First-principles data

- Sc6PtBi2 (P31m), neutral Sc interstitial, 27-atom cell: DFT (r2SCAN) density of states within about 0.4 eV of the Fermi level 0.884 states/eV per atom
- strontium platinum silicide (Sr2Pt4Si3) (C2, no. 5), neutral Pt monovacancy (4-fold site), 36-atom cell: DFT (r2SCAN) (remark: doubtful: the cells may differ in a second way, such as a distortion that only some of them made, so their differences needn't come from the stated change) density of states within about 0.4 eV of the Fermi level 0.439 states/eV per atom
- Cr3Si-type PtTi3, Cd dopant on a Ti site, 16.7% Cd: HSE12 density of states within about 0.4 eV of the Fermi level 0.640 states/eV per atom
- molybdenum cobalt nickel silicide (Mo2CoNiSi2) (R3m, no. 160): hybrid DFT (HSE06) (remark: doubtful: the k-mesh, or the interpolation on it, may be too coarse) density of states within about 0.4 eV of the Fermi level 0.661 states/eV per atom
- Yb3Si5 (P31m): revTPSS density of states within about 0.4 eV of the Fermi level 0.383 states/eV per atom
- Sc6In2N (Fm-3m): optPBE-vdW density of states within about 0.4 eV of the Fermi level 0.925 states/eV per atom
- Nb2CoIr intermetallic (Pmn21, no. 31): DFT-PBEsol density of states within about 0.4 eV of the Fermi level 0.794 states/eV per atom
- tantalum gallium nitride (Ta3Ga2N) (P4132, no. 213), P dopant on a N site, 25% P: AM05 (remark: doubtful: the average over energy may be far from the value at the Fermi level itself, and can even change the other way) density of states within about 0.4 eV of the Fermi level 0.431 states/eV per atom